1. low-density amorphous structure of InGaZnO₄ at 4.75 grams per cubic centimetre, In atom (neighbours O at 2.05, 2.06, 2.10 and 2.11 Å; nearest metal Zn at 3.07 Å; 2.53 Å from the defect) at an O vacancy (charge +2; the missing O was bonded to 1 In, 1 Ga and 1 Zn; nearest metals Ga at 2.1 Å, In at 2.5 Å, Zn at 2.5 Å, In at 3.3 Å and Ga at 3.4 Å): DFT (r2SCAN) (remark: not checked against measurements; a learned potential made the glass; without the cell's charged background, about 0.2 eV higher per unit of positive charge; with the core hole its sign may differ) initial-state chemical shift of the In 1s binding energy from its mean in the defect-free film 0.91 eV, initial-state indium 1s core-electron binding energy minus that of the same atom without the defect 1.18 eV
2. amorphous oxide with a metal composition of In:Ga:Zn = 3:1:2, In atom (bonded to 5 O; to 4 O without the defect; 3.71 Å from the defect) at an O vacancy holding one H (charge +1; as H on metal; the missing O was bonded to 3 In; nearest metals In at 2.0 Å, In at 2.3 Å, In at 2.5 Å, Zn at 3.6 Å and In at 3.7 Å): DFT (r2SCAN) (remark: not checked against measurements; a learned potential made the glass; without the cell's charged background, about 0.2 eV higher per unit of positive charge; with the core hole its sign may differ) initial-state chemical shift of the In 1s binding energy from its mean in the defect-free film -0.49 eV, initial-state indium 1s core-electron binding energy minus that of the same atom without the defect -0.57 eV
3. amorphous oxide with a metal composition of In:Ga:Zn = 2:1:1, In atom (bonded to 5 O and 1 H; to 6 O without the defect; 2.19 Å from the defect) at an O vacancy holding one H (charge +1; as H on metal; the missing O was bonded to 4 In; nearest metals In at 2.0 Å, In at 2.3 Å, In at 2.5 Å, In at 2.7 Å and In at 3.6 Å): DFT (r2SCAN) (remark: not checked against measurements; a learned potential made the glass; without the cell's charged background, about 0.2 eV higher per unit of positive charge; with the core hole its sign may differ) initial-state chemical shift of the In 1s binding energy from its mean in the defect-free film 0.58 eV, initial-state indium 1s core-electron binding energy minus that of the same atom without the defect 0.41 eV
4. amorphous oxide with a metal composition of In:Ga:Zn = 4:1:1, In atom (bonded to 5 O; 3.87 Å from the defect) at an O vacancy (charge 0; the missing O was bonded to 3 In and 1 Zn; nearest metals In at 1.9 Å, In at 2.0 Å, In at 2.4 Å, Zn at 2.7 Å and Ga at 3.6 Å): DFT (r2SCAN) (remark: not checked against measurements; a learned potential made the glass; it may ionize in a larger cell; with the core hole its sign may differ) initial-state chemical shift of the In 1s binding energy from its mean in the defect-free film 0.01 eV, initial-state indium 1s core-electron binding energy minus that of the same atom without the defect -0.09 eV